Calculated properties

Sr2Au3Si (space group R-3m) by PBEsol => B0 80 GPa
GaAl2N3 (space group Immm), -0.8% uniaxial strain along [010] by r2SCAN => energy difference ΔE with respect to the unstrained lattice 0.596 meV/atom, uniaxial stress (tension positive) -2.666 GPa
Cd2Sb2O7 (space group C2/m) by PBEsol => lowest optical phonon frequency at Γ (imaginary shown as negative) 69.58 cm-1, orientationally averaged electronic relative permittivity εr,∞ 4.300, orientationally averaged refractive index in the long-wavelength limit 2.074
V5S4 (space group I4/m) by r²SCAN+rVV10 => DOS near EF (about ±0.2 eV) 0.586 states/eV per atom